{"formula": "Ga19SbAs20", "sg": "I-4, #82", "xc": "r2SCANh", "E_f [eV atom⁻¹]": -0.41}
{"formula": "VO(AsO4)", "sg": "P4/n", "xc": "r2SCAN+rVV10", "E_f [eV atom⁻¹]": -1.90}
{"formula": "Nb2Ni5Si3P3S2", "sg": "P3m1, #156", "xc": "DFT (r2SCAN)", "net magnetization [Bohr magnetons per atom]": 0.00}
{"formula": "B2O3-I", "case": "ion: H, by: interstitial, directions: 3", "xc": "a search for hops corrected in HSE06 (with a learned potential, which alone relaxed some or all structures)", "remark": "here with no correction for the supercell's size", "Em (H_i, 3D, HSE06) [eV]": 0.57}
{"formula": "scandium nickel germanide Sc2NiGe6", "sg": "C2/m, #12", "xc": "DFT (r2SCAN)", "ρ [g/cm³]": 6.19, "cohesive energy (E_coh) [eV atom⁻¹]": 4.48, "DOS(EF) [per eV per atom]": 0.23}
{"formula": "manganese tantalum molybdenum oxide MnTa12Mo11O48", "sg": "Fmmm, #69", "xc": "r2SCAN+U", "remark": "the magnetic order is undecided", "net magnetization [Bohr magnetons per atom]": 0.01}
{"formula": "Ni3RhTe8", "sg": "R-3", "case": "(11-23) surface", "xc": "DFT (r2SCAN)", "surface energy per unit area [J/m²]": 0.39}
{"formula": "strontium samarium niobium oxide Sr2SmNbO6", "sg": "P21/c, #14", "case": "(111) slab", "xc": "DFT (r2SCAN)", "surface energy per unit area [J/m²]": 1.06}
{"formula": "nickel titanium oxide Ni2TiO4", "sg": "Fd-3m, #227", "xc": "r2SCAN+U+rVV10", "calculated smallest direct gap [eV]": 3.60}
{"formula": "Pt2GeSi", "sg": "P21/m", "case": "(10-1) surface", "xc": "DFT (PBEsol)", "surface energy per unit area [J/m²]": 1.33}
{"formula": "intermetallic Ta3Nb7Pd16", "sg": "Pmmm, #47", "case": "C_i", "xc": "DFT (r2SCAN)", "E_bind (single C interstitial) [eV]": 1.04, "partial atomic volume of a single added C atom [Å³]": 4.1, "ΔM_tot of the cell on adding one C atom [μB]": 0.00}
{"formula": "Ge4Se7F2", "sg": "C2221, #20", "case": "(010) slab", "xc": "band alignment in G0W0 (on r2SCAN's bands)", "G0W0 ionization potential of the most stable surface [eV]": 8.31, "G0W0 electron affinity [eV]": 5.29}
{"formula": "clinopyroxene ZnSiO3", "sg": "C2/c", "xc": "DFT (r2SCAN)", "modulus of rigidity [GPa]": 52, "modulus of elasticity in tension [GPa]": 130}
{"formula": "neodymium yttrium aluminum oxide NdYAl2O6", "sg": "P21/m, #11", "xc": "DFT (r2SCAN)", "clamped-ion dielectric permittivity ε(∞)": 4.03, "lowest Γ-point optical vibrational wavenumber [cm^-1]": 104, "highest zone-centre vibrational frequency including the LO shift [cm^-1]": 767}
{"formula": "intermetallic BaMg2Pt", "sg": "Cmcm, #63", "xc": "r2SCAN+rVV10", "cell volume per atom [A^3/atom]": 26.4}
{"formula": "CoRhAs", "sg": "Pnma", "xc": "DFT (r2SCAN)", "incompressibility [GPa]": 203}
{"formula": "Fe2Pd5Pt2", "sg": "C2/m", "case": "(201) surface", "xc": "DFT (r2SCAN)", "E_vac − EF [eV]": 5.03}
{"formula": "KTaSi2O7", "sg": "P4bm, #100", "xc": "DFT (r2SCAN)", "modulus of rigidity [GPa]": 65, "modulus of elasticity in tension [GPa]": 166}
{"formula": "Ba3MgCdAs2Se2", "sg": "R3m", "case": "neutral Se vacancy", "xc": "r2SCAN+rVV10", "net magnetic moment of the vacancy supercell relative to the pristine supercell [μB]": 1.01}
{"formula": "intermetallic MnPt2Zn2Al2", "sg": "R-3m, #166", "case": "(01-15) slab", "xc": "RPBE", "ΔE_H (RPBE) [eV]": 0.32}
{"formula": "Na3Cu(NO3)4", "sg": "R-3, #148", "xc": "r2SCAN+U+rVV10", "E_f [eV atom⁻¹]": -0.91}
{"formula": "barium silver nitride Ba3AgN", "sg": "Pm-3m, #221", "case": "(211) slab", "xc": "DFT (PBEsol)", "remark": "perhaps lowered by a distortion", "surface energy per unit area [J/m²]": 0.27}
{"formula": "Hf2OsSi2", "sg": "P4/mbm", "xc": "DFT (r2SCAN)", "ρ [g/cm³]": 12.38, "formation energy with respect to competing phases [meV per atom]": 0, "cohesive energy (E_coh) [eV atom⁻¹]": 6.92, "DOS(EF) [per eV per atom]": 0.29}
{"formula": "cesium copper tantalum selenide Cs2CuTaSe4", "sg": "Pmmn, #59", "xc": "r2SCAN+rVV10", "ρ [g/cm³]": 5.25, "formation energy with respect to competing phases [meV per atom]": 6, "cohesive energy (E_coh) [eV atom⁻¹]": 4.26}
{"formula": "LiBiMgO4", "sg": "P4122", "case": "neutral O vacancy, O-rich", "xc": "r2SCAN+rVV10", "ΔEf [eV]": 1.74}
{"formula": "NaBiS2", "sg": "P41212", "xc": "DFT (r2SCAN)", "E_f [eV atom⁻¹]": -0.86}
{"formula": "Sc2AlSiSe4", "sg": "P-3m1", "xc": "hybrid DFT (HSE06)", "calculated smallest direct gap [eV]": 1.53, "ρ [g/cm³]": 3.67}
{"formula": "strontium hafnium oxide Sr3Hf2O7", "sg": "Ccce, #68", "xc": "DFT (r2SCAN)", "cell volume per atom [A^3/atom]": 14.6}
{"formula": "FeSi-type MnSi", "xc": "DFT (r2SCAN)", "mean formation energy of a set of vacancies [eV]": 1.61}
{"formula": "cadmium aluminum tin oxide CdAl12Sn5O24", "sg": "P1, #1", "xc": "r2SCANh", "E_f [eV atom⁻¹]": -2.62}
{"formula": "(NH4)3NaSn4F12", "sg": "P1, #1", "xc": "DFT (r2SCAN)", "cell volume per atom [A^3/atom]": 12.8}
{"formula": "ZnAlAsSe", "sg": "R3m, #160", "xc": "r2SCAN+rVV10", "net magnetization [Bohr magnetons per atom]": 0.00}